Compound, Symmetry, Method, Result
Nb6CoAl, "Pm-3, #200", DFT (r2SCAN), dNN(Nb–Nb) 2.50 Å; nearest-neighbour bond length d(Nb–Co) 2.85 Å; nearest-neighbour bond length d(Nb–Al) 2.88 Å
TiPt2, Cmcm, DFT (r2SCAN), average QTAIM atomic volume of Ti 9.0 Å3; average QTAIM atomic volume of Pt 18.6 Å3
V6SiC4, Cmcm, DFT (r2SCAN), nearest-neighbour bond length d(V–C) 1.95 Å; nearest-neighbour bond length d(V–Si) 2.41 Å
Fr2KYAt6, Fm-3m, r²SCAN+rVV10, electron occupation of the 3p subshell per potassium atom 6.0; occupied K 3p band center relative to the valence band maximum -13.03 eV; electron occupation of the 4d subshell per yttrium atom 1.8; occupied Y 4d band center relative to the valence band maximum -1.97 eV; electron occupation of the 6p subshell per astatine atom 5.5; occupied At 6p band center relative to the valence band maximum -1.14 eV
Ca2CoSbO6, "P2_1/m, #11", r²SCAN+U, average volume per atom 11.6 Å^3/atom
MgMnCl4, "R-3m, #166", r²SCAN+U+rVV10, average QTAIM atomic volume of Mg 5.5 Å3; average QTAIM atomic volume of Mn 11.1 Å3; average QTAIM atomic volume of Cl 29.5 Å3
HfRuAl, "Cmcm, #63", DFT (r2SCAN), Ru quadrupolar coupling constant CQ (absolute value) 37.5 MHz; max. NQR freq. (Ru) 11.2 MHz; electric field gradient (EFG) Vzz at aluminum nuclei 4.02 ×10²¹ V/m²; aluminum electric field gradient (EFG) asymmetry parameter 0.39; Al quadrupolar coupling constant CQ (absolute value) 14.2 MHz; max. NQR freq. (Al) 4.16 MHz
EuSi, Cmcm, DFT (r2SCAN), reflectance at 450 nm 37 %; reflectance at 550 nm 39 %; reflectance at 633 nm 35 %; reflectance at 650 nm 35 %
LiZnF4, "P2_1/c, #14", DFT (r2SCAN), average volume per atom 10.7 Å^3/atom
NbNi12Zn3, "P4/mmm, #123", DFT (r2SCAN), electric field gradient (EFG) Vzz at niobium nuclei 0.66 ×10²¹ V/m²; niobium electric field gradient (EFG) asymmetry parameter 0.00; Nb quadrupolar coupling constant CQ (absolute value) 5.11 MHz; max. NQR freq. (Nb) 0.852 MHz
Mg6AgGa, I4/mmm, DFT (r2SCAN), reflectance at 450 nm 88 %; reflectance at 550 nm 88 %; reflectance at 633 nm 87 %; reflectance at 650 nm 87 %
Na2Ag2CaCl6, "C2/m, #12", r²SCAN+rVV10, mh* (11° from c) 2.6 m₀; hole effective mass along b 8.5 m₀; hole effective mass at 11° from the normal to the bc plane 9.9 m₀
BaCoRhO6, P1, r²SCAN+U shifted to the HSE06 gap, n(589 nm) at 24° from the a axis 2.71; refractive index for 589 nm light polarised at an angle of 34° to the b-axis 3.03; principal index of refraction at λ = 589 nm with vibration direction 42° from c 3.66
Ca2MgAu2Al3, Cm, DFT (r2SCAN), nearest-neighbour bond length d(Au–Al) 2.61 Å; nearest-neighbour bond length d(Mg–Au) 2.71 Å; nearest-neighbour bond length d(Ca–Au) 2.93 Å
CuAl5Se8, "C2, #5", DFT (r2SCAN), a-axis hole effective mass 0.78 m₀; hole effective mass along b 3.5 m₀; hole eff. mass (c direction) 4.2 m₀
Na3La2PaS6, "C2/m, #12", DFT (r2SCAN), heat of formation -1.97 eV atom⁻¹